{"formula": "two-atom system of uncharged Mg and Co in free space", "case": "lowest-energy electronic solution found, vs. two non-interacting atoms", "xc": "scalar-relativistic PBE0", "remark": "not checked against measurements", "interaction energy at a separation of 1 Å [eV]": 52.73, "interaction energy at a separation of 1.1 Å [eV]": 33.17, "interaction energy at a separation of 1.2 Å [eV]": 21.56, "interaction energy at a separation of 1.3 Å [eV]": 14.50, "interaction energy at a separation of 1.4 Å [eV]": 9.936, "interaction energy at a separation of 1.5 Å [eV]": 6.854}
{"formula": "clean tungsten (110) surface", "case": "H2 adsorbed, 1.13 nm² surface unit cell", "xc": "optB88-vdW//r²SCAN+rVV10", "remark": "not checked against measurements; the adsorbed molecule has a nearly broken bond", "adsorption energy of the intact molecule, negative when bound [eV]": -0.35}